[HSE06] Mg on Hf's site in a stack of amorphous HfO2 and amorphous SiO2 between TiN(001) electrodes with 1.7 more O per nm², 2.5 Å from the electrode's outer plane at interface 1 (with the amorphous HfO2), at a site bonded to 1 N + 6 O, 8.6×10¹³ per cm² (remark: one site in one model; a hybrid's energy for a metal is a doubtful reference; not checked against measurements): defect formation energy with EF at the electrode Fermi level, relative to bulk hcp Mg and hcp Hf = 1.03 eV